Computed values

* a Si dangling bond (backed by three Si) near the interface of Al2O3 on Si(001), 0.9 Å into the Si from interface 1, the upper (001) face of Si against Al2O3, total charge 0, reaction: Si-H + H′2 → Si-H′ + HH′: HSE (remark: one path at one site in one model; more than one step, with one saddle converged; this method missed its lab check) transition-state energy relative to the isolated neutral passivated site and gas-phase H2 2.03 eV
* trivalent Si center back-bonded to two Si atoms and one O atom near the interface of Si(001)/SiO2/HfO2, 0.6 Å into the Si from interface 1, the upper (001) face of Si against SiO2, total charge 0, reaction: Si-H + H′2 → Si-H′ + HH′: r²SCAN (remark: one path at one site in one model; more than one step, with one saddle converged; the same calculation in HSE06 missed its lab check) transition-state energy relative to the isolated neutral passivated site and gas-phase H2 2.35 eV
* threefold-coordinated Ga atom with one dangling bond and three N neighbours, near the interface between SiO2 and the polar faces of GaN, 0.7 Å into the GaN from interface 1, the Ga face, (0001), of GaN against SiO2, total charge 0, reaction: Ga-H + H′2 → Ga-H′ + HH′: r²SCAN (remark: one path at one site in one model; an end point may not be fully relaxed; more than one step, with one saddle converged; not checked against measurements) transition-state energy relative to the isolated neutral passivated site and gas-phase H2 1.18 eV
* an N dangling bond (backed by three Ga) near the interface of Si3N4 on the polar faces of Al0.25Ga0.75N, 0.9 Å into the Al0.25Ga0.75N from interface 2, the N face, (000-1), of Al0.25Ga0.75N against Si3N4, total charge 0, reaction: N-H + H′2 → N-H′ + HH′: RPBE (remark: one path at one site in one model; an end point may not be fully relaxed; more than one step, with one saddle converged; not checked against measurements) transition-state energy relative to the isolated neutral passivated site and gas-phase H2 2.04 eV
* dangling bond on a Ga atom back-bonded to two As and one O, near the interface between Al2O3 and In0.5Ga0.5As(001) terminated by cations, 0.5 Å into the In0.5Ga0.5As from interface 2, the lower cation-terminated (001) face of In0.5Ga0.5As against Al2O3, total charge 0, reaction: Ga-H + H′2 → Ga-H′ + HH′: r²SCAN (remark: one path at one site in one model; not checked against measurements) transition-state energy relative to the isolated neutral passivated site and gas-phase H2 0.90 eV, energy of the reaction end point, taking the isolated charge-neutral passivated site plus H2(g) as zero 0.18 eV